| Crystal | Space group | Method | Volume [Å^3/atom] |
|---|---|---|---|
| Ac3Zn2CoO9 | P-3m1 | r²SCAN+U | 12.2 |
| Na3RhPu3S8 | R-3m | r²SCAN | 23.6 |
| Rh2PtSn | P4/mmm | r²SCAN | 15.5 |
| Cs3NpO4(OH)2·3H2O | C2/c | r²SCAN | 13.8 |
| Sc2NiSi3 | Fmmm | r²SCAN | 16.2 |
| Y2MnNiAl4 | Amm2 | r²SCAN | 18.5 |
| C13H18BrNO2 | P21 | r²SCAN+rVV10 | 9.2 |
| Ti2Ge | Pnma | r²SCAN | 16.5 |
| Hf3Zr3MnSb2 | P-62m | r²SCAN | 21.3 |
| CaAu2P4 | Fddd | r²SCAN | 21.6 |
| CaPdPt2B | P4/mmm | r²SCAN | 15.7 |
| FePd5Zn2 | Pbam | r²SCAN | 14.3 |
| Li3CoGa3O8 | R-3m | r²SCAN+U | 9.2 |
| Ca3CuSn3 | C2/m | r²SCAN | 26.8 |
| ZrMnAl | Amm2 | r²SCAN | 17.3 |
| ThNi2Ge2 | I4/mmm | r²SCAN | 16.8 |